First-principles data

## C$_{10}$H$_{4}$N$_{2}$S$_{2}$ (P2$_{1}$/c, #14), biaxial ε$_{∥}$ = +2%, (010) plane
DFT-LDA results
calculated electronic band gap: 1.87 eV

## UAu2 (P6/mmm)
DFT-LDA results
remark: not the ground state; without LO-TO splitting
maximum zone-center phonon frequency (no LO-TO splitting): 151 1/cm

## In$_{3}$BN$_{3}$P (Cm, #8)
DFT (PBEsol) results
calculated electronic band gap: 0.00 eV

## SnPb$_{3}$Se$_{3}$Te (Amm2, #38), biaxial ε$_{∥}$ = -3%, (001) plane
TASK results
strong-absorption edge at α = 10 × 10⁴ cm⁻¹: 1.694 eV
optical reflectance for 589 nm light: 46.43 %
index of refraction at 589 nm: 4.992
optical constant k at λ = 589 nm: 1.171
index of refraction at 193 nm: 0.731
optical constant k at λ = 193 nm: 1.693

## KNaLiAg3P2 (R3m), constrained to the KNaLiAu3P2 lattice
r2SCAN meta-GGA results
calculated minimum direct band gap: 0.965 eV

## W$_{3}$Ge (Pm-3n, #223)
r2SCAN meta-GGA results
density of electronic states g(E) within roughly 0.2 eV on either side of the Fermi level: 0.448 states/eV per atom
polycrystalline shear modulus in the Voigt-Reuss-Hill approximation: 134.2 GPa
aggregate Young's modulus Y (VRH): 347.8 GPa
elastic stiffness constant C$_{11}$: 521.3 GPa
elastic stiffness constant C$_{12}$: 164.9 GPa
elastic stiffness constant C$_{44}$: 110.9 GPa

## Pd$_{4}$FeV (Cmmm, #65)
DFT-LDA results
remark: doubtful: it includes the strain energy of another functional's geometry
formation energy from the elements: -0.19 eV/atom

## Sn$_{4}$CuAu$_{2}$ (C2/m, #12), under an applied pressure of 2 GPa
r2SCAN meta-GGA results
calculated electronic band gap: 0.00 eV